Calculated properties

With r2SCAN, we obtain for Mo12AlGe3 in Pmmm, No. 47 a nearest neighbours (Mo–Mo) of 2.46 Å, a nearest neighbours (Mo–Ge) of 2.75 Å and a nearest neighbours (Mo–Al) of 2.76 Å.
Calculations on Gd2W2O9 in P-1, No. 2 with r2SCAN yield a nearest neighbours (W–O) of 1.79 Å and a nearest neighbours (Gd–O) of 2.33 Å.
Calculations on La2Ir3AgGa4 in P-4m2, No. 115 with r2SCAN yield a nearest neighbours (Ir–Ga) of 2.49 Å, a nearest neighbours (Ag–Ga) of 2.55 Å and a nearest neighbours (La–Ir) of 3.28 Å.
With r2SCAN, we obtain for Hf2Be17 in P6_3/mmc, No. 194 a nearest neighbours (Be–Be) of 2.10 Å and a nearest neighbours (Hf–Be) of 2.59 Å.
Calculations on Sc2Ru5InB2 in P4/mbm with r2SCAN yield a nearest neighbours (Ru–B) of 2.17 Å, a nearest neighbours (Ru–In) of 2.71 Å and a nearest neighbours (Sc–B) of 2.71 Å.
Calculations on La2Cu3Al5 in Ibam, No. 72 with r2SCAN yield a nearest neighbours (Cu–Al) of 2.49 Å and a nearest neighbours (La–Al) of 3.18 Å.
Calculations on ordered Na1.5Li0.5NpO3 in P-1, No. 2 with r2SCAN yield a nearest neighbours (Li–O) of 2.21 Å, a nearest neighbours (Np–O) of 2.23 Å and a nearest neighbours (Na–O) of 2.37 Å.
With r2SCAN, we obtain for Sr2Ir2Cu in Immm, No. 71 a nearest neighbours (Ir–Ir) of 2.48 Å, a nearest neighbours (Ir–Cu) of 2.63 Å and a nearest neighbours (Sr–Cu) of 3.12 Å.
Calculations on YPdIn2 in Cmcm, No. 63 with r2SCAN yield a nearest neighbours (Pd–In) of 2.75 Å and a nearest neighbours (Y–Pd) of 2.99 Å.
With r²SCAN+U, we obtain for Rb3Na2NpF9 in P-3m1, No. 164 a nearest neighbours (Np–F) of 2.17 Å, a nearest neighbours (Na–F) of 2.20 Å and a nearest neighbours (Rb–F) of 2.70 Å.
With r²SCAN+rVV10, we obtain for Ba3Al2Bi4 in C2/c, No. 15 a nearest neighbours (Al–Bi) of 2.78 Å and a nearest neighbours (Ba–Bi) of 3.49 Å.
Calculations on Pt2PoO4 in I41/a with r2SCAN yield a nearest neighbours (Pt–O) of 2.04 Å and a nearest neighbours (Po–O) of 2.37 Å.